{"formula": "bare (-111) surface of monoclinic HfO2", "case": "C atom (bonded to 3 H and C; one of 2 alike) of intact adsorbed acetylacetone (enol), surface coverage 0.76 nm⁻²", "xc": "HSE06 ΔSCF on r2SCAN+rVV10 geometries", "remark": "its lab check passed, but had no case like this; at best metastable, as a reacted form is lower", "C 1s BE (vs. E_vac of the adsorbate-free surface, one-point calibration to experiment) [eV]": 290.04}
{"formula": "gas-phase dissociative electron attachment e⁻ + ZrMeCl2 → ZrCl2 + CH3⁻", "xc": "PBE0-D3(BJ)//ωB97X-D3(BJ)", "remark": "not checked against measurements", "reaction threshold energy from thermochemistry at 0 K [eV]": 3.16}